Computed values

With HSE, we obtain for LaCrOS2 (space group Pnma) a computed direct band gap of 2.31 eV.